Computed values

compound & symmetry & system & functional & remark & result \\
\hline
an adlayer of Cp on Ir(111) & - & 1.61 nm² cell & rev-vdW-DF2 & - & work function (4.3 per nm²) 4.06 eV; mean Bader charge per adsorbate (4.3 per nm²) -0.23 e \\
m-HfO$_{2}$ & - & pair made of Ti on the Hf site and F in an interstitial position, lowest-energy configuration for each charge state & DFT-HSE06 & the supercell may bias an open shell's anisotropy; it may have changed its form; not checked against measurements & transition level above the valence band top at +2% biaxial strain in the (001) plane (-1/-2) 3.764 eV \\
P4mm PbTiO$_{3}$(001) ferroelectric capacitor with SrO-terminated SrRuO$_{3}$(001) top and bottom electrodes in short circuit & - & 17 cation planes thick, ending in TiO2, cubic perovskite SrRuO3 strained to fit the film, abrupt single-domain model, with Hf in place of all the outermost cations at its top interface, polarized toward the top interface & PBEsol with a finer k-mesh on r²SCAN+rVV10 geometries & the same calculation in HSE06 missed its lab check; sensitive to spin; a band edge is near the Fermi level in r2SCAN+rVV10, so carriers may spill into the film & electron barrier (interface that the polarization points away from) 1.30 eV; electron barrier (interface that the polarization points toward) -0.04 eV; hole barrier (interface that the polarization points away from) 0.31 eV; hole barrier (interface that the polarization points toward) 1.65 eV \\
the gas-phase reaction Hdmap → CH3NCH2CH(CH3)OH + CH3 & - & Hdmap: 1-dimethylamino-2-propanol & r²SCAN+rVV10//PBE0-D3(BJ) & not checked against measurements & reaction enthalpy at 298 K 288.6 kJ/mol \\
H loss from CH$_{4}$* to give CH$_{3}$* and H* on the Si-terminated (210) facet of HfSi (axis convention b < c < a) & - & - & r²SCAN+rVV10//rev-vdW-DF2 & the same calculation in rev-vdW-DF2 missed its lab check & activation barrier from the adsorbed reactant 1.16 eV; energy of the transition state relative to the gas-phase reactant 0.80 eV \\
Dy-doped wurtzite GaN with Dy on 8.33% of cation sites & - & zero external stress, random alloy modelled by one Ga$_{44}$Dy$_{4}$N$_{48}$ SQS, no domain walls & r²SCAN+rVV10 & not checked against measurements & elastic constant C11 322 GPa; elastic constant C12 136 GPa; elastic constant C13 109 GPa; elastic constant C33 336 GPa; elastic constant C44 86 GPa \\
amorphous InGaZnO4 (cooled at 3 K/ps) & - & In atom (neighbours O at 2.01, 2.02, 2.13, 2.30 and 2.46 Å; nearest metal Zn at 3.18 Å; 3.83 Å from the defect) at interstitial H (charge +1; as a hydroxyl; nearest metals Ga at 2.3 Å, Ga at 2.7 Å, In at 2.8 Å, Zn at 2.9 Å and In at 3.0 Å) & DFT-r2SCAN & such values missed their lab check, which had only other elements; a learned potential made the glass; includes a lasting rearrangement of the glass & quadrupole coupling C_Q of ¹¹⁵In -324 MHz; field-gradient asymmetry η 0.87 \\
otherwise H-passivated Si(001)-2×1 surface & - & reaction SiHCl3(g) → SiHCl2* + Cl* (dissociative adsorption; SiHCl2 goes to the As atom and Cl to the Si atom) at the two atoms of one dimer (bare Si and bare As), 2.36 nm² surface cell & HSE06-D3(BJ)//r²SCAN+rVV10 with a ωB97M-V cluster correction & not checked against measurements & adsorption energy before reaction (negative if bound) -0.46 eV \\
reaction AlH3(N(CH3)3)* → AlH2(N(CH3)3)* + H* on Al-terminated θ-CuAl2(001) & - & - & r²SCAN+rVV10//rev-vdW-DF2 & this method puts whole depositions too far uphill & reaction energy (each species adsorbed separately) 0.43 eV \\
bare (0001)-oriented cobalt surface & - & ordered monolayer of the carboxylic acid C3H6O2 (R-COOH → RCOO* + ½ H2, R = ethyl) & optB88-vdW on rev-vdW-DF2 geometries & this kind of calculation missed its lab check & packing density with the lowest energy per molecule (out of 3.81, 4.76 and 5.44) 4.76 molecules/nm² \\
fragmentation SiCl$_{2}$CH$_{3}$(a) → CH$_{3}$(a) + SiCl$_{2}$(a) on (210)-oriented TiSi with silicon termination (axis convention b < c < a) & - & - & r²SCAN+rVV10//rev-vdW-DF2 & the same calculation in rev-vdW-DF2 missed its lab check & activation barrier from the adsorbed reactant 1.46 eV \\
intermediate in the aqueous cleavage of the Si-N bond of Si(OH)3-NH2 (a cluster model of silicon nitride) by HF2⁻ & - & 3 further explicit waters, etchant at 1 mol/L, associative path; at this point: adduct & ωB97M-V/SMD//B3LYP-D4 & - & Si-N Wiberg bond order (bond to the leaving group) 0.43; intrinsic atomic orbital charge on the central Si 1.90 e; intrinsic atomic orbital charge on the leaving N -0.78 e; Si-F Wiberg bond order (new bond) 0.50 \\
an adlayer of SiCl on Si-terminated hexagonal MoSi2(10-11) & - & 1.07 nm² cell & RPBE//rev-vdW-DF2 & not checked against measurements & mean formation energy per adsorbate (8.4 per nm², against SiH4(g), HCl(g) and H2(g)) -0.64 eV; mean formation energy per adsorbate (9.4 per nm², against SiH4(g), HCl(g) and H2(g)) -0.46 eV; mean formation energy per adsorbate (10.3 per nm², against SiH4(g), HCl(g) and H2(g)) -0.30 eV \\
intermediate in the aqueous cleavage of the Si-F bond of Si(SiH3)3-F (a cluster model of silicon after a halogen's etch) by OH⁻ & - & 2 further explicit waters, etchant at 1 mol/L, associative path; at this point: adduct & ωB97M-V/SMD//B3LYP-D4 & - & Si-F Wiberg bond order (bond to the leaving group) 0.22; intrinsic atomic orbital charge on the central Si 0.56 e; intrinsic atomic orbital charge on the leaving F -0.69 e; Si-O Wiberg bond order (new bond) 0.57 \\
diamond cubic Si & Fd-3m & Ga on Si's site next to In on Si's site, charge -1, spin 1/2, about C3v symmetry, nucleus: In with 3 Si at 2.52 Å and 1 Ga at 2.68 Å, part of the defect, 2.68 Å from the atom with the most spin & DFT-HSE06 & the isotropic part lacks core polarization & isotropic ¹¹⁵In hyperfine coupling a 110 MHz; axial ¹¹⁵In hyperfine coupling b (A∥ = a + 2b) 132 MHz \\
Si-Si scission by HF$_{2}$⁻(aq) (Si model cluster: SiF$_{3}$-SiH$_{3}$) & - & 3 extra explicit H2O, [etchant] = 1 M, associative pathway & ωB97M-V/C-PCM//B3LYP-D4 & this method missed its lab check; the change with temperature is unreliable & log10 of the Eyring rate per bond in s⁻¹ (80 °C, 1 mol/L of etchant) 3.2 \\
Y substituting for Hf paired with an O vacancy at the 180° domain wall on (100) in polar orthorhombic (Pca2₁) HfO$_{2}$ & - & with the tetragonal pattern reversed and the polar layers in register, charge +1, defect at (0, 0, 0) and (0.25, -0.25, 0.25) of the non-polar parent's cell, 3-fold O site, one defect per 51 Å² of wall & HSE06 on r²SCAN+rVV10 geometries & not checked against measurements; the defect changes its form as the wall passes; uncorrected for its images' field, which can attract the wall & size of its energy difference between the two domains 0.018 eV \\
splitting of chemisorbed HCN into adsorbed CN and a hydrogen adatom on Si-terminated NbSi$_{2}$(10$\bar{1}$2) & - & - & RPBE//rev-vdW-DF2 & not checked against measurements & reaction energy (each species adsorbed separately) 0.33 eV \\
CH$_{3}$C(CH)C(CH$_{2}$)CH$_{3}$ adsorbed on the Ru(10$\bar{1}$1) surface & - & - & RPBE//rev-vdW-DF2 & the same calculation in rev-vdW-DF2 missed its lab check & formation energy (against CH4(g) and H2(g)) 5.76 eV \\
the reaction HI* → H* + I* on Co/Si-terminated CoSi(100) & - & - & rev-vdW-DF2 & not checked against measurements & reaction energy (each species adsorbed separately) -1.03 eV \\
dissociative electron attachment to gas-phase ZrCl(OH)$_{2}$ yielding Cl⁻ and Zr(OH)$_{2}$ & - & - & CCSD(T)//ωB97X-D3(BJ) & not checked against measurements; a ground state's spin is unsure & thermochemical threshold energy at 0 K 1.96 eV \\
rhombohedral Sb$_{2}$Te$_{3}$ & - & W on the Sb site & r²SCAN+rVV10 & - & distance from the W atom to its nearest neighbour, Te (charge 0) 2.78 Å; displacement of the W atom from the lattice site (charge 0) 0.21 Å \\
gas-phase reaction Al(N(CH3)2)2Br → Al(N(CH3)2)(CH3N)Br + CH3 & - & - & rev-vdW-DF2//PBE0-D3(BJ) & not checked against measurements & reaction enthalpy at 298 K 356.0 kJ/mol \\
N1 W1 & Pm$\bar{3}$m, no. 221 & Ni on the N site & DFT-r2SCAN & - & Bader charge of Ni -0.12 e; magnetic moment of Ni 0.0 μB; relaxation volume 4.5 Å³; shortest Ni-N distance 2.24 Å; shortest Ni-W distance 2.48 Å \\
perovskite CaZrO3 & - & (110) film at +2% biaxial strain, space group Pnma, pseudocubic axes a ≤ b, single domain at 0 K and fixed strain & r²SCAN+rVV10 with PBEsol's Born charges and ε∞ & not checked against measurements & permittivity between fields of ±1 MV/cm (normal to the film) 29.9; polarization induced by 1 MV/cm (normal to the film) 2.56 μC/cm²; energy density stored at 1 MV/cm (normal to the film) 1.28 J/cm³ \\
a-Si$_{3}$N$_{4}$ surface bearing 4.3 NH$_{2}$ groups and 4.3 NH groups per nm² & - & reaction N-H* + Ru(EtCp)2 → N-Ru(EtCp)* + EtCpH (Ru(EtCp)2 = bis(ethylcyclopentadienyl)ruthenium) at a full inhibitor layer of hexafluoroacetylacetone (enol) (bound by Hhfac + NH2* → C5HO2F6* + NH3; 1.7 per nm²), less one molecule per cell,, 1.16 nm² supercell & r²SCAN+rVV10 & one patch of a glass that a learned potential made; the slab has a lower form & Bader charge of the reacting N atom at the transition state -1.60 e; Bader charge of the reacting H atom at the transition state 0.30 e; Bader charge of the reacting Ru atom at the transition state 0.78 e; Bader charge of the reacting C atom at the transition state -0.15 e \\
aqueous [Zn(C2H2N3)(H2O)5]⁺ & - & octahedral, singlet, ligand bound by 1 ring N; ligand, in any protonation state: 1,2,3-triazole & B3LYP-D4/C-PCM with no outer waters & - & O-H bond length of the most positive H 0.971 Å; zero-point energy 449.3 kJ/mol; coordination number of Zn 6 \\
beta-Ga2O3 & C2/m & interstitial Mo & DD-RSH-CAM & a lower state may be missing; this method missed its lab check on levels & zero phonon line (electron capture at charge +5) 3.65 eV; relaxation energy (electron capture at charge +5) 1.01 eV; mean phonon energy (electron capture at charge +5) 87 meV; lower bound on the Huang Rhys factor (electron capture at charge +5) 11.6; classical barrier to nonradiative capture (electron capture at charge +5) 1.73 eV; emission peak if radiative (electron capture at charge +5) 2.64 eV \\
aqueous cleavage of the Si-Si bond of SiH(NH2)2-SiH3 (a cluster model of silicon-rich nitride) by OH⁻ & - & 3 extra explicit H2O, [etchant] = 1 M, associative pathway & DLPNO-CCSD(T)/CBS//B3LYP-D4 plus ωB97M-V/SMD solvation & this method missed its lab check & Gibbs energy barrier at 25 °C (largest rise from the reactants or any minimum reached first) 48.8 kJ/mol; log10 of the Eyring rate per bond in s⁻¹ (25 °C, 1 mol/L of etchant) 4.2 \\
a 3-atom Sb cluster on bare NiSi(010), in the setting Pnma, whose b is the shortest axis & - & lowest form found, including any reaction with the surface & r²SCAN+rVV10 & this method missed its lab check; may include a change of the surface itself; it reacts with the surface, and a lower structure may well be missing; the thin slab distorts; the surface is metastable, as it has a lower form & binding energy per atom against isolated adatoms (positive if bound) -0.13 eV \\
[Sn(C$_{2}$H$_{4}$NO$_{2}$)(OH)$_{3}$(H$_{2}$O)]⁰(aq) & - & distorted octahedral, singlet, ligand bound by 1 amine N and 1 carboxyl O; ligand, in any protonation state: glycinate & B3LYP-D4/C-PCM with no outer waters & - & highest harmonic wavenumber 3803 cm-1 \\
Mo(OH)$_{2}$⁺ + OH + 2e⁻ channel in electron ionization of gas-phase Mo(OH)$_{3}$ & - & - & r²SCAN-D4//ωB97X-D3(BJ) & not checked against measurements & thermochemical threshold energy at 0 K 11.42 eV \\